compound, symmetry, theory, cell volume per atom [A^3/atom]
orthorhombic HfCrSn2, Pbam, r2SCAN, 20.3
orthorhombic SrCuMn2O5, Pnma, r²SCAN+U, 11.6